Simulation summary

Crystal  Functional  Remark  Result
Fm-3m Rh(111) on I4/mmm MoSi2(001)  r²SCAN+rVV10  -  ideal work of separation (W_sep) 5.12 J m⁻²; shortest interfacial contact distance 2.27 Å; ΔΦ (Rh relative to MoSi2) 0.636 eV
Fm-3m Al(100) on I4/mmm Pr2O2Te(103), fit 2  r²SCAN+rVV10  this method failed a lab check: work of separation  ideal work of separation (W_sep) 0.987 J m⁻²
orthorhombic zirconium disilicide (001) on a rhombohedral lanthanum aluminate (10-14) substrate  r²SCAN+rVV10  this method failed a lab check: work of separation  ideal work of separation (W_sep) 1.23 J m⁻²
hexagonal palladium monotelluride (10-10) on a tetragonal NbIr(110) substrate  r²SCAN+rVV10  -  ideal work of separation (W_sep) 2.78 J m⁻²; shortest interfacial contact distance 2.54 Å; ΔΦ (PdTe relative to NbIr) 0.298 eV
rhombohedral PtCoO2(01-12) on a silicon carbide (110) [F-43m] substrate  r²SCAN+rVV10 with HSE06 band edges  this method failed a lab check: a barrier's change between two metals on one substrate  Schottky barrier to the conduction band 0.581 eV; Schottky barrier to the valence band 1.64 eV
1L platinum disulfide/PtTe interface  r²SCAN+rVV10 with HSE06 band edges  this method failed a lab check: a barrier's change between two contacts, against spectra  Schottky barrier to the conduction band 0.860 eV; Schottky barrier to the valence band 1.79 eV
I4/mmm HfH2(101) on Pmc21 AlGaN2(100) [wurtzite (11-20)]  r²SCAN+rVV10  this method failed a lab check: work of separation  ideal work of separation (W_sep) 1.96 J m⁻²
Cd0.75Mg0.25S0.4375Se0.5625/Cd0.1875Mg0.8125Se heterojunction, strained to ZnTe (110)  HSE06+SOC  -  ΔEc (Cd0.1875Mg0.8125Se relative to Cd0.75Mg0.25S0.4375Se0.5625) 0.627 eV; ΔEv (Cd0.75Mg0.25S0.4375Se0.5625 relative to Cd0.1875Mg0.8125Se) 0.260 eV; calculated band gap of Cd0.75Mg0.25S0.4375Se0.5625 1.92 eV; calculated band gap of Cd0.1875Mg0.8125Se 2.81 eV